DFT results

InGeTe$_3$ (P$\bar{3}$1m, trigonal) by mTASK => direction-averaged hole mass m$_h$ (harmonic mean) 0.704 mₑ
TiSiO$_4$ (I$\bar{4}$, tetragonal) by rSCAN (remark: doubtful) => direction-averaged hole mass m$_h$ (harmonic mean) 1.642 mₑ
Sr$_3$PbS$_4$ (P4/mmm, tetragonal) by r²SCAN => direction-averaged hole mass m$_h$ (harmonic mean) 0.255 mₑ
RbTaSI$_2$Cl$_2$ (C2, monoclinic) by r²SCAN (remark: doubtful) => direction-averaged hole mass m$_h$ (harmonic mean) 2.097 mₑ
Ba$_3$In$_4$O$_9$ (R32, rhombohedral) by GGA-PBEsol (remark: doubtful) => direction-averaged hole mass m$_h$ (harmonic mean) 1.539 mₑ
K$_3$Cd$_2$Cl$_7$ (I4/mmm, tetragonal) by r2SCAN+rVV10 (remark: doubtful) => direction-averaged hole mass m$_h$ (harmonic mean) 1.785 mₑ
TiW$_2$O$_8$ (C2/m, monoclinic) by DFT-LDA => direction-averaged hole mass m$_h$ (harmonic mean) 1.611 mₑ
Na2MnGeS4 (I-4) by GGA-PBEsol => direction-averaged hole mass m$_h$ (harmonic mean) 4.853 mₑ, highest zone-center phonon frequency of the computed cell 379.2 cm-1, highest spin magnetic moment among all atomic sites 4.013 μB